First-principles data

compound  space group  system  functional  remark  result
SnPtO4  Cmmm  -  r2SCAN+D3(BJ)-ATM  -  heat of formation -1.2 eV/atom
Ga3AuSc4  Pmm2, No. 25  -  N12  -  average DOS within approximately ±0.4 eV of the Fermi level 0.881 states/eV per atom
Cu3SbS4  Pmn2_1, No. 31  Co_Cu center (site 1 of 2), 1 in 12  HSE06  -  average DOS within approximately ±0.4 eV of the Fermi level 0.087 states/eV per atom
stannite Cu2HgSiTe4  I-42m  Ta substituting for Hg, 1 in 5  PBEsol+SOC  doubtful: a missing or small moment may come from starting with too little spin, or none  total spin moment m_s of the cell 0.491 μ_B; maximum atom-resolved spin moment 0.274 μ_B
Sn2Sr3O7  Cmcm, No. 63  As_O center (site 1 of 4), 1 in 28  r2SCAN  -  unit-cell edge length a 20.89 angstrom; lattice constant b 5.879 angstrom; length of lattice vector c 5.759 angstrom; doped-site bond distance d_avg, averaged over the 2 nearest neighbours 2.456 angstrom; relative change in volume per atom 3.781 %
ZnLaSbS  R-3m, No. 166  P_Sb center, 1 in 8  r2SCAN+SOC  -  substitution energy E_sub 0.0 eV
InGaSSe  Pmn21  -  LDA  -  computed minimum vertical band gap 1.372 eV
GaNi4Sc2Ge3  P-4m2, No. 115  Cd_Ga center, 1 in 4  r2SCAN  -  average DOS within approximately ±0.4 eV of the Fermi level 0.604 states/eV per atom
SrGeN2  I-42d  (110) surface, 6.0 Å film  vdW-DF-cx  doubtful: it includes the strain energy of another functional's geometry  E_surf 1.3 J/m2
NpO2F2  R-3m, No. 166  nanosheet, 2 layers  HSE12s  -  ionisation energy 10.7 eV
L12 Rh3Ta  -  (111) facet, 4.4 Å film  PBEsol  -  average DOS within approximately ±0.2 eV of the Fermi level 1.071 states/eV per atom
Ba3MoO6  R-3  W substituting for Mo (site 2 of 2), 1 in 4  vdW-DF-cx  -  computed largest energy gap near the Fermi level 2.537 eV; computed energy separation between the highest filled and lowest empty states 2.537 eV
TaP  I4_1md, No. 109  Sc_Ta center, 1 in 18  r2SCAN+SOC  doubtful  substitution energy E_sub 0.0 eV
Al4InP3Sb2  Cm, No. 8  As_P center (site 3 of 3), 1 in 9  SCAN  doubtful: it includes the strain energy of another functional's geometry  substitution energy E_sub 0.2 eV
Al3Ni2Ru3Ti2  P4mm, No. 99  V_Ni⁰ center (next to 8 Al, 4 Ni and 2 Ru), 40-atom cell, from the pure elements  PBEsol  -  E_form 1.7 eV
Ga2MgTe4  I-42m, No. 121  -  MACE-MPA-0 (machine-learned potential)  -  volume 33 A^3/atom
Zr15HfS8  P3m1, No. 156  -  TPSS  -  average DOS within approximately ±0.4 eV of the Fermi level 0.537 states/eV per atom
Ag3SiF7  Cm  -  DD-RSH-CAM  -  computed energy separation between the highest filled and lowest empty states 5.621 eV
Sn6Ge5Si  P3m1, No. 156  -  r2SCAN  -  unit-cell edge length a 4.305 angstrom; length of lattice vector c 21.43 angstrom
Tl2PdClBr3  Amm2  -  HSE06  doubtful  computed largest energy gap near the Fermi level 1.760 eV
Bi2AlGa  I-42d, No. 122  (110) facet, 4.5 Å film  PBEsol  -  conduction band minimum below the vacuum level 3.7 eV
Sc3TiIr4  P4/mmm  (110) surface, 4.4 Å film  BLYP  doubtful: it includes the strain energy of another functional's geometry  E_surf 1.4 J/m2
MnCdBr4  R-3m, No. 166  V_Cd⁰ center, 24-atom cell  r2SCAN+rVV10  doubtful: the moment doesn't fit the electron count, so bands are partly filled on this k-mesh  total spin moment m_s of the cell 21.12 μ_B; maximum atom-resolved spin moment 4.487 μ_B
MnAl2Ge  Cmcm  -  PET-OMat-S (machine-learned potential)  -  heat of formation -0.2 eV/atom